compound; symmetry; system; method; remark; result
one Ga adatom on free-standing monolayer 1H-MoS2 with one Mo replaced by Re; -; -; RPBE on r²SCAN+rVV10 geometries; the same calculation in r2SCAN+rVV10 missed its lab check; "binding energy (at its deepest site, against the free atom, positive if bound) 1.10 eV; energy relative to the free atom (at the transition state for passing through) 3.34 eV; energy relative to an adatom on the pristine sheet (at its deepest site) -0.35 eV; energy relative to an adatom on the pristine sheet (at the transition state for passing through) 4.10 eV"
Ca single atom on pristine 1T-phase SnS2 monolayer, free-standing; -; -; HSE06+rVV10 on r²SCAN+rVV10 geometries; "the same calculation in r2SCAN+rVV10 missed its lab check; a lower state that displaces an atom of the sheet isn't counted"; binding energy (at its deepest site, against the free atom, positive if bound) 3.80 eV
iridium (Ir); Fm-3m; Al-F pair (Al on Ir's site and F off-centre on a vacant Ir site), 108-site supercell, 4.23 Å apart, on lattice sites 3.85 Å apart, sharing no host neighbours, F beside 3 Ir; PBEsol on rescaled r²SCAN geometries; "the same calculation in r2SCAN missed its lab check on indium's pairs in Cu and Ag; may include binding to the vacancy beside F"; binding energy (positive if they attract) -0.158 eV
one B atom on free-standing monolayer h-BN with a four-atom hole (one N and its three neighbours) whose 6 rim atoms each carry one H; -; -; HSE06-D3(BJ) on r²SCAN+rVV10 geometries; "barely checked against measurements; a lower state that displaces an atom of the sheet isn't counted"; "binding energy (at its deepest site, against the free atom, positive if bound) 2.42 eV; energy relative to an adatom on the pristine sheet (at its deepest site) -1.82 eV"